DFT results

Task: estimate the r2SCAN result for CdZnHfSe4 [I-4].
Answer: directional harmonic mean hole mass ⟨1/mh*⟩⁻¹ 1.199 m₀